Computed values

## the gas-phase ion-pair formation e⁻ + CoI(CO) → CoI⁻ + CO⁺ + e⁻
r²SCAN-D4//ωB97X-D3(BJ) results
remark: not checked against measurements; a ground state's spin is unsure
thermochemical onset at 0 K: 14.41 eV

## Ge3≡Ge• dangling bond near the GeO₂/Ge(001) interface, model 2, 2.3 Å into the Ge from interface 1, total charge 0, reaction: Ge• + H2 → Ge-H + H
RPBE + transition-state theory with a kT/h prefactor results
remark: one path at one site in one model; the released atom ends up bonded, not free; not checked against measurements
log₁₀ of the forward reaction rate (s⁻¹) including zero-point energy at 125 °C: 1.1
log₁₀ of the forward reaction rate (s⁻¹) including zero-point energy at 400 °C: 6.2

## Si-I, Crᵢ-C_{Si} complex, charge 0, Cs symmetry, local vibrational mode: the highest of 2 found about its light atoms
DFT (r2SCAN) results
remark: further local modes may be missing
fractional contribution of the defect's carbon atom to the kinetic energy of the mode: 0.86
mode KE fraction on one Si (1.92 Å from defect C): 0.09
tilt of the defect C atom's oscillation direction away from ⟨111⟩: 8 deg

## the gas-phase dissociative ionization e⁻ + Bi(OH)2 → Bi(OH) + OH⁺ + 2 e⁻
PBE0-D3(BJ)//ωB97X-D3(BJ) results
remark: not checked against measurements
thermochemical onset at 0 K: 15.61 eV